Computed values

Calculations on Pd2Te3 (R-3m) with G₀W₀@r2SCAN yield a G0W0 electron lifetime at 2 eV of 4.7 fs, a G0W0 electron inelastic mean free path at 2 eV of 1.7 nm, a G0W0 electron inelastic mean free path at 5 eV of 1.7 nm, a G0W0 quasiparticle lifetime of holes 2 eV below the Fermi level of 9.5 fs and a hot-hole inelastic mean free path λh at 2 eV from one-shot GW of 3.3 nm.
With G₀W₀@r2SCAN, we obtain for cubic intermetallic VIrBe4 (F-43m) a G0W0 electron lifetime at 2 eV of 2.41 fs, a G0W0 electron inelastic mean free path at 2 eV of 1.0 nm, a G0W0 electron inelastic mean free path at 5 eV of 0.8 nm, a G0W0 quasiparticle lifetime of holes 2 eV below the Fermi level of 10.2 fs and a hot-hole inelastic mean free path λh at 2 eV from one-shot GW of 2.4 nm.
Calculations on tetragonal intermetallic HgSn2Bi2 (I4/mmm) with G₀W₀@r2SCAN yield a G0W0 electron lifetime at 2 eV of 10.8 fs, a G0W0 electron inelastic mean free path at 2 eV of 6.5 nm, a G0W0 electron inelastic mean free path at 5 eV of 1.29 nm, a G0W0 quasiparticle lifetime of holes 2 eV below the Fermi level of 10.4 fs and a hot-hole inelastic mean free path λh at 2 eV from one-shot GW of 5.7 nm.
Calculations on rhombohedral nickel gallium germanide (Ni4Ga3Ge) (R3) with G₀W₀@r2SCAN yield a G0W0 electron lifetime at 2 eV of 9.7 fs, a G0W0 electron inelastic mean free path at 2 eV of 5.9 nm, a G0W0 electron inelastic mean free path at 5 eV of 2.6 nm, a G0W0 quasiparticle lifetime of holes 2 eV below the Fermi level of 9.0 fs and a hot-hole inelastic mean free path λh at 2 eV from one-shot GW of 0.7 nm.
Calculations on orthorhombic intermetallic CaPtGa4 (Cmcm) with G₀W₀@r2SCAN yield a G0W0 electron lifetime at 2 eV of 14.0 fs, a G0W0 electron inelastic mean free path at 2 eV of 8.9 nm, a G0W0 electron inelastic mean free path at 5 eV of 1.3 nm, a G0W0 quasiparticle lifetime of holes 2 eV below the Fermi level of 8.1 fs and a hot-hole inelastic mean free path λh at 2 eV from one-shot GW of 4.4 nm.
Calculations on orthorhombic intermetallic MoPt3 (Pmmn) with G₀W₀@r2SCAN yield a G0W0 electron lifetime at 2 eV of 3.6 fs, a G0W0 electron inelastic mean free path at 2 eV of 2.3 nm, a G0W0 electron inelastic mean free path at 5 eV of 1.7 nm, a G0W0 quasiparticle lifetime of holes 2 eV below the Fermi level of 6.4 fs and a hot-hole inelastic mean free path λh at 2 eV from one-shot GW of 1.8 nm.
Calculations on MnP-type IrSi (Pnma) with G₀W₀@r2SCAN yield a G0W0 electron lifetime at 2 eV of 8.9 fs, a G0W0 electron inelastic mean free path at 2 eV of 4.9 nm, a G0W0 electron inelastic mean free path at 5 eV of 2.3 nm, a G0W0 quasiparticle lifetime of holes 2 eV below the Fermi level of 4.3 fs and a hot-hole inelastic mean free path λh at 2 eV from one-shot GW of 1.3 nm.
With G₀W₀@r2SCAN, we obtain for Sc2PdGe (P21/m) a G0W0 electron lifetime at 2 eV of 5.2 fs, a G0W0 electron inelastic mean free path at 2 eV of 0.9 nm, a G0W0 electron inelastic mean free path at 5 eV of 0.3 nm, a G0W0 quasiparticle lifetime of holes 2 eV below the Fermi level of 4.8 fs and a hot-hole inelastic mean free path λh at 2 eV from one-shot GW of 1.9 nm.
Calculations on monoclinic Y5TeSe4 (C2/m) with G₀W₀@r2SCAN yield a G0W0 electron lifetime at 2 eV of 4.2 fs, a G0W0 electron inelastic mean free path at 2 eV of 1.7 nm, a G0W0 electron inelastic mean free path at 5 eV of 0.6 nm, a G0W0 quasiparticle lifetime of holes 2 eV below the Fermi level of 2.5 fs and a hot-hole inelastic mean free path λh at 2 eV from one-shot GW of 1.04 nm.
With G₀W₀@r2SCAN, we obtain for tetragonal intermetallic Li3Sc2 (I4/mmm) (start: r²SCAN) a G0W0 electron lifetime at 2 eV of 2.02 fs, a G0W0 electron inelastic mean free path at 2 eV of 0.4 nm, a G0W0 quasiparticle lifetime of holes 2 eV below the Fermi level of 1.3 fs, a hot-hole inelastic mean free path λh at 2 eV from one-shot GW of 0.8 nm and a G0W0 electron inelastic mean free path at 5 eV of 0.2 nm.
Calculations on orthorhombic intermetallic ScCoRu (Imma) with G₀W₀@r2SCAN yield a G0W0 electron lifetime at 2 eV of 5.8 fs, a G0W0 electron inelastic mean free path at 2 eV of 1.3 nm, a G0W0 electron inelastic mean free path at 5 eV of 0.5 nm, a G0W0 quasiparticle lifetime of holes 2 eV below the Fermi level of 4.3 fs and a hot-hole inelastic mean free path λh at 2 eV from one-shot GW of 1.3 nm.
With G₀W₀@r2SCAN, we obtain for cubic intermetallic ScCoGa3 (Pm-3m) a G0W0 electron lifetime at 2 eV of 7.4 fs, a G0W0 electron inelastic mean free path at 2 eV of 1.83 nm, a G0W0 electron inelastic mean free path at 5 eV of 0.7 nm, a G0W0 quasiparticle lifetime of holes 2 eV below the Fermi level of 4.0 fs and a hot-hole inelastic mean free path λh at 2 eV from one-shot GW of 0.7 nm.